First-principles data

TaWV2Ge2 (P4mm)
functional: r2SCAN meta-GGA
remark: doubtful: the cell and its end members may not have kept one structure
ΔH_mix relative to TaVGe (P4/nmm) and WVGe (P4/nmm): 3.724 meV/atom